With r2SCAN, we obtain for CaLa4N4 in I4/m (remark: the magnetic order is undecided) a total magnetic moment per atom of 0.11 μ_B/atom. Calculations on Nd2Er3Te6 in C2/m with anisotropic Eliashberg theory in r2SCAN yield a Tc within anisotropic Migdal-Eliashberg theory at the r2SCAN level of 0.2 K.